Simulation summary

RuAl (ruthenium monoaluminide) (Pm-3m), Mn diffusion via vacancies, on Al's site, paired with a vacancy of Al by RPBE on r2SCAN geometries (remark: the same calculation in r2SCAN missed its lab check; the vacancy wasn't relaxed in its final electronic state) -> activation energy of diffusion at a fixed vacancy concentration 3.76 eV
WC (tungsten monocarbide) (P-6m2), Ni diffusion via vacancies, on W's site, paired with a vacancy of W by PBEsol on r2SCAN geometries (remark: the same calculation in r2SCAN missed its lab check) -> activation energy of diffusion at a fixed vacancy concentration 3.02 eV